Crystal; Symmetry; Case; Method; Remark; Result
Ta4N5; I4/m; hafnium interstitial; PBEsol on r2SCAN geometries; "not checked against measurements; it pushes an atom of Ta off its site"; heat of solution of Hf from bulk hafnium -1.00 eV
RuO2; P4_2/mnm; sulfur interstitial, ground-state interstitial configuration, 3 O nearest neighbours of S, Ru host atoms displaced from ideal positions, μ_S from S2 gas; r2SCAN+rVV10 on rescaled r2SCAN geometries; "not checked against measurements; run without spin, though r2SCAN would give the crystal moments"; "dissolution energy neglecting zero-point vibrations 2.75 eV; energy of solution corrected for zero-point vibrations using r2SCAN frequencies 2.85 eV"
VN; P-6m2; magnesium interstitial; PBEsol on r2SCAN geometries; "not checked against measurements; a structure wasn't relaxed in its final electronic state"; heat of solution of Mg from bulk magnesium 10.43 eV
TaN; P-6m2; Br bound to the Ta vacancy, 6 N and 7 Ta around the Br atom, energy to form the vacancy counted, Br2 gas as the Br source, removed Ta placed in a pure Ta reservoir; RPBE on rescaled r2SCAN geometries; not checked against measurements; "dissolution energy neglecting zero-point vibrations 7.68 eV; energy of solution corrected for zero-point vibrations using r2SCAN frequencies 7.71 eV"